Computed values

We ran PET-MAD-S 1.6 (machine-learned potential) on SnSiGe2 (space group #115) (+2.4% uniaxial strain along [001]) and found that its volume is 25.2 Å³ per atom.
When hafnium titanate (space group #8) is calculated with r²SCAN, the volume is 13.3 Å³ per atom.
When RhCoAl2 (space group C2/m) is calculated with r²SCAN (remark: not the ground state; doubtful), the volume is 13.1 Å³ per atom.
We ran SCAN on ScIn3N4 (space group #221) (-1.5% biaxial strain in the (001) plane) and found that its volume is 12.1 Å³ per atom.